formula  case  theory  remark  −E_ads, relative to the free atom (positive for stable adsorption) [eV]
a single Zn adatom on bare wurtzite ZnO(10-10)  unreacted with the surface  GGA-PBEsol  the same calculation in r2SCAN+rVV10 missed its lab check  0.91
a single Mo adatom on Si(100)-(2×1), with one H on each dimer atom  including any reaction with the surface  GGA-PBEsol  the same calculation in r2SCAN+rVV10 missed its lab check; an atom lies within the surface; it reacts with the surface, and a lower structure may well be missing  4.87
one Zn atom adsorbed on (2×1)-O/W(110) with 1/2 ML O at 3-fold hollow sites  no chemical reaction with the support  RPBE  the same calculation in r2SCAN+rVV10 missed its lab check  0.37